{"compound": "amorphous InGaZnO4", "system": "Ga atom (bonded to 4 O; 3.84 Å from the defect) at an O vacancy (charge +2; the missing O was bonded to 2 In, 1 Ga and 1 Zn; nearest metals Ga at 2.1 Å, In at 2.4 Å, Zn at 2.6 Å, In at 2.8 Å and Zn at 3.2 Å)", "method": "HSE06 on r²SCAN geometries", "remark": "such values missed their lab check; a learned potential made the glass; includes a lasting rearrangement of the glass", "quadrupole coupling C_Q of ⁷¹Ga [MHz]": 22.1}